Simulation summary

Within PET-OMAD-S (machine-learned potential), Ge₃SnS₃Se (space group R3m, #160) is found to have a mean atomic volume of 21.1 A^3/atom.

SnCdSeO₆ (space group P312, #149) was studied in GW (G0W0@r²SCAN), where its calculated bandgap equals 3.23 eV.